Computed values

Task: estimate the r2SCAN result for a Zn atom (neighbours O at 1.90, 1.92 and 1.93 Å; H at 1.79 Å; nearest metal In at 2.94 Å; 1.79 Å from the defect) at interstitial H (charge -1; as H on metal; nearest metals Zn at 1.8 Å, In at 1.9 Å, In at 2.8 Å, Ga at 2.8 Å and In at 3.1 Å) in amorphous InGaZnO4 of low density (5.24 g/cm³) (remark: such values missed their lab check; a learned potential made the glass; usually not the lowest form at this charge).
Answer: quadrupole coupling C_Q of ⁶⁷Zn 29.5 MHz and field-gradient asymmetry η 0.42